Simulation summary

We ran BEEF-vdW on IrCo5Al6 intermetallic [Cmmm] and found that its energy of formation is -0.66 eV per atom.
We ran PBEsol+DMFT on Li2Cu2CrTe4 [C2/m] and found that its largest lasting moment of a d shell in the paramagnet is 3.493 μB and its largest instantaneous moment of a d shell is 3.691 μB.
We ran vdW-DF-C09 on the iron mercury oxide FeHgO [C2/m] (non-spin-polarized) and found that its density of states within about 0.2 eV of the Fermi level is 0.925 states/eV per atom.
We ran rev-vdW-DF2 on the titanium selenide TiSe2 [R-3m] and found that its energy of formation is -1.14 eV per atom.
When the potassium gold chloride KAuCl4 [C2/c] is calculated with TPSSh, the theoretical smallest direct gap is 2.880 eV.
We ran DFT-PBEsol on TaRhNiZn intermetallic [I-4m2] (remark: doubtful: the average over energy may be far from the value at the Fermi level itself, and can even change the other way) and found that its density of states within about 0.2 eV of the Fermi level is 0.554 states/eV per atom and its mean Fermi velocity is 1.705 10⁵ m/s.
When C12H4N2O2 [P-1] is calculated with r²SCAN+D3(BJ), the density is 1.595 g/cm³, the mean distance to the nearest neighbour is 1.202 Å, the lattice constant a is 3.679 Å, the lattice constant b is 7.356 Å, the lattice constant c is 16.33 Å and the mean distance from the O site to its 2 nearest neighbours is 1.360 Å.
When the strontium lithium antimonide SrLiSb [P6_3/mmc] is calculated with DFT (r2SCAN), the lowest optical phonon at the zone centre (negative if imaginary) is 80.72 cm⁻¹.
When Co2P2O7 [C2/m] (magnetic configuration: parallel) is calculated with hybrid DFT (HSE06), the net moment is 0.55 μB per atom.
We ran DFT (r2SCAN) on ZrNbPt2Pd4 [P4/mmm] and found that its reflectance at 589 nm is 61.66 %, its refractive index at 589 nm is 5.292, its extinction coefficient at 589 nm is 3.952, its refractive index at 193 nm is 1.038 and its extinction coefficient at 193 nm is 2.087.
We ran SevenNet-0+D3(BJ) (machine-learned potential) on C4H6O [C2/c] (remark: doubtful: it relaxed to a cell whose proportions differ from the given one's by over 8%; without LO-TO splitting) and found that its top optical phonon is 3088 cm⁻¹.
We ran DFT-PBEsol on MoCo4Cu intermetallic [I422] and found that its reflectance at 589 nm is 62.64 % and its refractive index at 193 nm is 1.187.
When Si2GeSn [Pmm2] (+4.5% isotropic strain within the (001) plane) is calculated with DFT (r2SCAN), the longest distance from Ge to its first shell of neighbours is 2.637 Å and the strain normal to the (001) plane is -3.594 %.
When Y3GaSe4S2 [P1] (+3.6% biaxial strain in the (001) plane) is calculated with hybrid DFT (HSE06), the theoretical band gap is 2.41 eV.
When AuCu5 [Pmmn] (+0.75% uniaxial strain along [001]) is calculated with DFT (r2SCAN), the density of states within about 0.4 eV of the Fermi level is 0.284 states/eV per atom, the energy relative to the unstrained cell is 0.204 meV/atom and the uniaxial stress, positive in tension is 0.944 GPa.
When the indium gallium aluminum selenide InGaAl4Se6 [Cm] is calculated with r²SCAN+rVV10 (remark: doubtful), the mean electron mass is 0.34 electron masses.